Calculated properties

r2SCAN meta-GGA run on Ni2Pd4Cu3Sn3 (P3m1), on the lattice of Ni2Ag4Cu3Sn3 finished: density of states within about 0.4 eV of the Fermi energy = 0.531 states/eV per atom